formula & system & functional & remark & quadrupole coupling C_Q of ⁷¹Ga [MHz] \\
\hline
amorphous InGaZnO$_{4}$ (a-InGaZnO$_{4}$) & Ga atom (bonded to 4 O; 3.18 Å from the defect) at interstitial H (charge -1; as H on metal; nearest metals Ga at 1.9 Å, In at 1.9 Å, Ga at 3.2 Å, Ga at 3.2 Å and Ga at 3.4 Å) & HSE06 on r2SCAN geometries & such values missed their lab check; a learned potential made the glass; usually not the lowest form at this charge; includes a lasting rearrangement of the glass & 15.7 \\